At the r2SCANh level, Li7Ge2O6F3 [P-31m] shows a heat of formation of -2.50 eV/atom.